tetragonal Au1 Ni1 Rh4 Zn6 [I4/mmm, No. 139] was studied in MACE-MPA-0 (machine-learned potential), where its compression modulus equals 149 GPa.
Within HSE, tetragonal Ca6 Ge1 O2 Si1 [P4/mmm, No. 123] is found to have a compression modulus of 64 GPa.
orthorhombic Cu7 Ni5 [Cmmm, No. 65] was studied in r²SCAN (remark: doubtful), where its compression modulus equals 186 GPa.
Within PET-OMAD-S (machine-learned potential), monoclinic I1 In2 Li1 S3 [Cm, No. 8] is found to have a compression modulus of 24 GPa.